Calculated properties

TiGeTe₄ in Cmc2₁ by r²SCAN+rVV10 and r²SCAN => mean longitudinal polar phonon 16 meV
Cu2P7 in C2/m by r2SCAN meta-GGA => mean longitudinal polar phonon 31 meV
Mo₃Se₄S₂ in P3m1 by r²SCAN+rVV10 and r²SCAN => mean longitudinal polar phonon 37 meV
SrAgBiS₃ in P2₁/m by r²SCAN+rVV10 and r²SCAN => mean longitudinal polar phonon 28 meV
CuInZrSe₂S in Cmcm by r2SCAN meta-GGA => mean longitudinal polar phonon 20 meV
In₃AsSe₆ in P1̄ by r²SCAN+rVV10 and r²SCAN => mean longitudinal polar phonon 21 meV
Sm₂SnS₅ in Pbam by r2SCAN meta-GGA => mean longitudinal polar phonon 33 meV
NaBa₃BiO₆ in R3̄c by r2SCAN meta-GGA => mean longitudinal polar phonon 49 meV
NdEr₃S₆ in P2₁/m by r2SCAN meta-GGA => mean longitudinal polar phonon 37 meV
Tm₂O₂S in P3̄m1 by r2SCAN meta-GGA => mean longitudinal polar phonon 58 meV
half-Heusler ZrRuTe by r2SCAN meta-GGA => mean longitudinal polar phonon 33 meV
ullmannite-type BiIrSe by r2SCAN meta-GGA => mean longitudinal polar phonon 19 meV
A-type Y₂O₃ in P3̄m1 by r2SCAN meta-GGA => mean longitudinal polar phonon 68 meV
TaPtAl in F-43m by r2SCAN meta-GGA => mean longitudinal polar phonon 27 meV
Li2CN2 in I4/mmm by r2SCAN meta-GGA => mean longitudinal polar phonon 83 meV
TiSn₃O₈ in Immm by r2SCAN meta-GGA => mean longitudinal polar phonon 77 meV
CaY₂O₄ in Fd3̄m by r2SCAN meta-GGA => mean longitudinal polar phonon 70 meV
γ-P₃N₅ in Imm2 by r2SCAN meta-GGA => mean longitudinal polar phonon 121 meV
Sr₃As₄ in Fdd2 by r²SCAN+rVV10 and r²SCAN => mean longitudinal polar phonon 20 meV
ordered Mg₀.₅Zn₀.₅S in I4̄2d by r2SCAN meta-GGA => mean longitudinal polar phonon 47 meV
Rb₃Co(CN)₆ in P2₁/c by r2SCAN meta-GGA => mean longitudinal polar phonon 16 meV
alpha-cristobalite GeO2 in P41212 by r2SCAN meta-GGA => mean longitudinal polar phonon 69 meV
V₂Fe₃Ge₂ in R3m by r2SCAN meta-GGA => mean longitudinal polar phonon 47 meV
BaY₂Se₄ in Cmcm by r²SCAN+rVV10 and r²SCAN => mean longitudinal polar phonon 24 meV
N-melilite (Y₂Si₃O₃N₄) by r2SCAN meta-GGA => mean longitudinal polar phonon 67 meV
GaAl3Sb4 in P-43m by r²SCAN+rVV10 and r²SCAN => mean longitudinal polar phonon 36 meV
AgInSiS4 in I-4 by r2SCAN meta-GGA => mean longitudinal polar phonon 28 meV
La₃Cu₃Sb₄ in I4̄3d by r2SCAN meta-GGA => mean longitudinal polar phonon 17 meV
Sr₄As₂O in I4/mmm by r²SCAN+rVV10 and r²SCAN => mean longitudinal polar phonon 24 meV
Na₃Ca₃InP₄ in P6₃mc by r2SCAN meta-GGA => mean longitudinal polar phonon 33 meV
Ba₂MgBiAs in Cmc2₁ by r²SCAN+rVV10 and r²SCAN => mean longitudinal polar phonon 18 meV
BiTiNbO₆ in P1 by r2SCAN meta-GGA => mean longitudinal polar phonon 71 meV